| compound | symmetry | theory | formation energy from the elements [eV per atom] |
|---|---|---|---|
| LiOsO₂Cl₂ | I4̄m2 | r²SCAN | -1.3 |
| AlSbO₄ | Cmmm | HSE | -2.1 |